Computed values

Ga5In4Zn (P1, No. 1), Li replacing Ga (Li_{Ga}) (site 1 of 5), 1/15 substitution by DFT-PBEsol → lattice parameter a 5.748 Å, unit cell dimension b 6.515 Å, cell parameter along the c axis 6.790 Å, mean distance between the dopant and its 10 nearest neighbours 2.793 Å, per-atom volume change ΔV/V_0 -0.582 %
Ga5InP3As3 (Pmm2, No. 25), Si replacing As (Si_{As}) (site 1 of 2), 1/6 substitution by PET-OMat-S+D3(BJ) (machine-learned potential) → substitutional energy 1.16 eV
AlAgYLa (P4mm, No. 99), Pb replacing Al (Pb_{Al}), 1/8 substitution by hybrid DFT (HSE06) (remark: doubtful: it includes the strain energy of another functional's geometry) → substitutional energy -0.34 eV
Ba3SrPd2Ag6Ga8 (Fmm2) by hybrid DFT (HSE06) → formation energy -0.40 eV atom⁻¹
TaMoN (P4/nmm), Sb substituting for Mo, 12.5% Sb by DFT (r2SCAN) → lattice parameter a 3.063 Å, cell parameter along the c axis 8.021 Å, average distance from the dopant site to its nearest neighbor 2.615 Å, per-atom volume change ΔV/V_0 1.710 %
(010)-oriented Ba2SiO2S2 surface (P2_1/m, No. 11), film 6.1 angstroms in thickness by DFT-PBEsol → ionization potential 5.28 eV
Rh2Ir3 (I4/mmm, No. 139) by DFT-PBEsol → electronic density of states near the Fermi level (within about 0.2 eV) 1.052 states/eV per atom
Hf4CuSi (P4/mcc), Y substituting for Hf, 1 in 16 by DFT-PBEsol → substitutional energy 0.73 eV
AuLa5 (P4/mmm, No. 123), Zr replacing La (Zr_{La}) (next to 12 La), 1/20 substitution by DFT-PBEsol → substitutional energy 0.57 eV
Cu3Au-type SnNi3 by BLYP → electronic density of states near the Fermi level (within about 0.4 eV) 0.836 states/eV per atom
BiAlPt2Zr2 (I-42d, No. 122) by PET-OMat-S+D3(BJ) (machine-learned potential) (remark: without LO-TO splitting) → ω_max(Γ) 313 cm^-1
Au2SrSiSe4 (I222, No. 23) by WC → calculated VBM–CBM gap 0.85 eV